Simulation summary

crystal & symmetry & case & expt. & functional & remark & result \\
\hline
rocksalt CaO & Fm-3m & - & band gap 6.9 eV (rocksalt) & vdW-DF-cx & - & calculated widest band gap in the vicinity of the Fermi level 3.641 eV; calculated electronic gap between occupied and empty levels 3.641 eV \\
FeGeO3 clinopyroxene (0 0 1) & C2/c & 7.5 Å film & - & r2SCAN & doubtful: the run may have ended in a false, metastable or unconverged electronic or spin state & E_vac − EF 4.62 eV \\
RbSn2Br5 & Fmmm & - & - & r2SCAN & - & lattice parameter a 11.99 Å; b lattice parameter 12.00 Å; lattice parameter c 14.99 Å \\
In7GaSe8 & P3m1 & neutral In vacancy (site 7 of 7), 48-atom cell & - & rVV10 & doubtful & total spin magnetic moment of the cell 0.333 Bohr magnetons; largest atomic spin magnetic moment 0.023 Bohr magnetons \\
CaIrY (1 1 0) & F-43m & 16.6 Å film & - & r2SCAN & - & E_vac − E_VBM 2.98 eV \\
Be2HgS6Zn3 (1 0 0) & C2 & 5.6 Å film & - & HSE06 & - & mean nearest-neighbour (NN) spacing 2.152 Å; geometric slab thickness excluding atomic radii 4.352 Å; minimum atomic pair distance r_min 2.040 Å \\
Co2Pd7Ni5 & P3m1 & Ag substituting for Ni (site 5 of 5), 20% Ag & - & AM05 & - & near-Fermi-level density of states (DOS, window half-width ≈ 0.4 eV) 1.405 states/eV per atom; spin polarisation of the electronic states near the Fermi level -59.45 %; total spin magnetic moment of the cell 8.445 Bohr magnetons; largest atomic spin magnetic moment 1.970 Bohr magnetons \\
Pb2S3SeSn2 (1 1 0) & P4mm & 5.9 Å film & - & r2SCAN & - & E_vac − E_VBM 4.59 eV \\
AcBrO (1 0 1) & P4/nmm & 11.1 Å film & - & HSE06 & - & surface energy per unit area 0.76 J/m^2 \\
CoTi4Zr (1 0 1) & P4/mmm & 11.4 Å film & - & MACE-MPA-0 (machine-learned potential) & - & surface energy per unit area 1.87 J/m^2 \\
Nb5Cr4Al & P4/mmm & - & - & r2SCAN & - & lattice parameter a 3.130 Å; lattice parameter c 15.45 Å; mass density 7.672 g/cm3; mean nearest-neighbour (NN) spacing 2.664 Å; minimum atomic pair distance r_min 2.612 Å \\
IrSbTe & P2_13 & - & - & MACE-MPA-0+D3(BJ) (machine-learned potential) & - & volume 21.9 Å^3/atom \\
InPdSr & P31m & neutral palladium-on-strontium antisite defect, 27-atom cell & - & PBEsol & - & near-Fermi-level density of states (DOS, window half-width ≈ 0.4 eV) 0.505 states/eV per atom \\
Ge3Si & P3m1 & substitutional nitrogen on the silicon site (site 1 of 4), 1 in 12 & - & HSE06 & doubtful: it includes the strain energy of another functional's geometry & ΔE_sub 2.54 eV \\
AgAlSeSO8 & Cm & - & - & HSE06 & - & average bond length from Se to its 4 closest atoms 1.633 Å; average bond length from S to its 4 closest atoms 1.464 Å \\
FeMnSn4 (1 0 0) & I422 & 6.5 Å film & - & HISS & - & near-Fermi-level density of states (DOS, window half-width ≈ 0.2 eV) 0.472 states/eV per atom; spin polarisation of the electronic states near the Fermi level 15.70 %; largest atomic spin magnetic moment 4.129 Bohr magnetons \\